A Cl_Br center in copper gallium bromide (CuGaBr₄) (I4̄) (1 in 20) was studied in PBEsol, where its substitution energy E_sub equals -0.2 eV. Ag8In (I4/mmm) was studied in mBEEF, where its near-Fermi-level density of states (DOS, window half-width ≈ 0.2 eV) equals 0.262 states/eV per atom. Within r2SCAN, the (101̄0) facet of ScPt₃Al₂ intermetallic (P6₃/mmc) (3.7 Å film) is found to have an electron work function of 4.5 eV. Within SevenNet-l3i5 (machine-learned potential), an Al_Ga center in indium gallium arsenide (In₅Ga₃As₈) (R3) (1 in 6) is found to have a substitution energy E_sub of -0.3 eV. Within r2SCAN, a Hf_Sc center (site 2 of 3) in yttrium scandium aluminum nitride (Y₂Sc₃AlN₆) (C2) (1 in 9) is found to have a lattice parameter along the a axis of 5.638 Å, a unit-cell parameter b of 9.738 Å, a lattice parameter c of 5.602 Å, a doped-site bond distance d_avg, averaged over the 6 nearest neighbours of 2.232 Å and a relative change in mean atomic volume of -0.059 %. The (112̄0) facet of scandium tin nitride (Sc₂SnN) (P6₃/mmc) (6.5 Å film) was studied in SevenNet-0 (machine-learned potential), where its surface energy σ equals 1.0 J/m^2. The (101̄1) facet of zirconium titanium antimonide (ZrTi₆Sb₆) (P6/mmm) (4.3 Å film) was studied in r2SCAN, where its near-Fermi-level density of states (DOS, window half-width ≈ 0.2 eV) equals 0.824 states/eV per atom. Within PBEsol, the (110) facet of lanthanum disilicate (C2/m) (11.4 Å film) is found to have a conduction band minimum below the vacuum level of 1.4 eV. A Sb_Si center in La₄SiAs₂Se (P2/m) (1 in 4) was studied in r²SCAN+SOC (remark: doubtful: the average over energy may be far from the value at the Fermi level itself, and can even change the other way), where its near-Fermi-level density of states (DOS, window half-width ≈ 0.4 eV) equals 0.211 states/eV per atom. Within MACE-MPA-0 (machine-learned potential), tantalum molybdenum arsenide (TaMoAs₄) (P2/m) is found to have a bulk modulus B_0 of 150 GPa. The (100) facet of NbMo₂Al₈ intermetallic (C2/m) (13.6 Å film) was studied in r²SCAN+D3(BJ)-ATM+SOC (remark: doubtful: it includes the strain energy of another functional's geometry), where its surface energy σ equals 2.4 J/m^2. Within r2SCAN, a S_F center (site 1 of 3) in strontium manganese fluoride (SrMnF₅) (C2/c) (1 in 20) (remark: not the ground state) is found to have a lattice parameter along the a axis of 9.510 Å, a unit-cell parameter b of 6.512 Å, a lattice parameter c of 8.231 Å, a doped-site bond distance d_avg, averaged over the 2 nearest neighbours of 2.358 Å and a relative change in mean atomic volume of -2.856 %. The (001) facet of HfGaAl intermetallic (P4/nmm) (14.0 Å film) was studied in r2SCAN, where its near-Fermi-level density of states (DOS, window half-width ≈ 0.2 eV) equals 0.511 states/eV per atom. The (101̄0) facet of Ta₂Fe₃Ga intermetallic (P6₃/mmc) (4.2 Å film) was studied in HSE06, where its near-Fermi-level density of states (DOS, window half-width ≈ 0.2 eV) equals 0.432 states/eV per atom, its degree of spin polarisation around E_F equals 6.38 % and its maximum local spin moment equals 3.456 Bohr magnetons. Mo2RuTe4 (P-1) was studied in PBEsol, where its lowest zone-centre optic mode frequency (negative when imaginary) equals 69.17 cm-1. Within PBEsol, the (101̄0) facet of SrSiV₂O₈ (P3̄) (9.2 Å film) is found to have an IP of 8.4 eV. Sb₂SSe₂ (R3̄m) was studied in LDA (remark: without LO-TO splitting), where its highest-frequency Γ mode without LO–TO splitting equals 226 cm-1. The (101̄0) facet of rhodium palladium arsenide (RhPdAs) (P6̄2m) (22.3 Å film) was studied in r²SCAN+D3(BJ), where its electron work function equals 4.7 eV. Within PBEsol, TiBiSe2 (P-6m2) is found to have a lowest zone-centre optic mode frequency (negative when imaginary) of 33.71 cm-1. Within Stillinger-Weber (force field), ZnCdHg4S2Se4 (Cm) is found to have a bulk modulus B_0 of 60 GPa. A neutral V_Al center (site 2 of 2) in lanthanum iron aluminum oxide (LaFeAl₂O₆) (R3) (40-atom cell, from the pure elements) was studied in HSE06 (remark: not the ground state; doubtful: it includes the strain energy of another functional's geometry), where its ΔE_f equals 11.9 eV. Within r2SCAN, Ta substituting for Sn in Cd2SnSiAs4 (I-4) (1 in 4) is found to have a substitution energy E_sub of 0.9 eV. In substituting for Au (8-fold site) in MgAu6 (P4/mmm) (1 in 24) was studied in r2SCAN, where its near-Fermi-level density of states (DOS, window half-width ≈ 0.4 eV) equals 0.282 states/eV per atom. Within r²SCAN+SOC, the (101̄0) facet of Ti₂CSb (P6₃/mmc) (13.9 Å film) is found to have an electron work function of 3.3 eV. Within r2SCAN, a Rh_Hf center in AlB2-type hafnium diboride (1 in 8) is found to have a lattice parameter along the a axis of 3.128 Å, a lattice parameter c of 3.461 Å, a doped-site bond distance d_avg, averaged over the 12 nearest neighbours of 2.513 Å and a relative change in mean atomic volume of -1.056 %. NaMg2AlS4 (I-42m) was studied in PET-MAD-S 1.6 (machine-learned potential), where its V/N equals 23 Å³/atom. Within evGW0@r²SCAN, a Si_P center in Na₃InP₂O₈ (C2/m) (1 in 8) (remark: doubtful) is found to have a computed max. energy gap near E_F of 3.317 eV. A Ba_La center in lanthanum indate (P6₃/mmc) (1 in 6) was studied in AM05, where its net magnetic moment of the simulation cell (spin only) equals 0.993 Bohr magnetons and its maximum local spin moment equals 0.083 Bohr magnetons. The (110) facet of Co₃Ga₂Al intermetallic (P4/mmm) (4.0 Å film) was studied in HSE06, where its computed band gap equals 0.0 eV. Within r2SCAN, a Sn_In center (site 2 of 2) in lanthanum indium oxide (La₉In₃O₂) (P3̄m1) (1 in 6) is found to have a near-Fermi-level density of states (DOS, window half-width ≈ 0.4 eV) of 0.907 states/eV per atom. Within LDA, the (112̄0) facet of LaPdGaAl intermetallic (R3m) (4.2 Å film) is found to have a near-Fermi-level density of states (DOS, window half-width ≈ 0.2 eV) of 1.219 states/eV per atom. Within HSEsol, a Pb_Ge center in LaRh₆Ge₃As (P6̄m2) (1 in 9) is found to have a near-Fermi-level density of states (DOS, window half-width ≈ 0.4 eV) of 0.255 states/eV per atom.